Simulation summary

HSE06 gives the N-Ag pair (N$_{O}$–Ag$_{Zn}$) in OZn (charge 0, spin 1, about C1 symmetry, nucleus: Zn with 3 O at 1.95 Å and 1 N at 2.08 Å, 2.08 Å from the atom with the most spin) (remark: the ground state is unsure) a ⁶⁷Zn quadrupolar coupling constant C$_Q$ of 25.5 MHz, a quadrupolar asymmetry parameter η$_Q$ of 0.15, a Voronoi spin population of the atom of 0.055 electrons, a s-orbital spin population in the atom's PAW sphere of -0.003 electrons, a local p-channel spin population (PAW-sphere projection) of 0.022 electrons and a d contribution to the site's PAW-sphere spin magnetisation of 0.036 electrons.
PBEsol on HSE06 geometries predicts that F on O's site next to Zn on Ga's site in β-Ga2O3 (space group C2/m) (charge +1, spin 1/2, on the Ga site with 4 O at a mean 1.84 Å and the O site with 3 Ga at a mean 1.91 Å, about C1 symmetry, nucleus: Zn with 3 O at 1.86 to 1.96 Å and 1 F at 2.02 Å, part of the defect, 1.96 Å from the atom with the most spin) (remark: the sign means little, as η is near 1) has a ⁶⁷Zn quadrupolar coupling constant C$_Q$ of 31.1 MHz.
PBEsol on HSE06 geometries predicts that the Ni-Zn pair (Ni$_{i}$–Zn$_{Si}$) in Si (charge -1, spin 1/2, about Cs symmetry, nucleus: Zn with 4 Si at 2.31 to 2.52 Å and 1 Ni at 2.38 Å, part of the defect, 2.38 Å from the atom with the most spin) has a ⁶⁷Zn quadrupolar coupling constant C$_Q$ of 32.8 MHz and a Voronoi spin population of the atom of 0.080 electrons.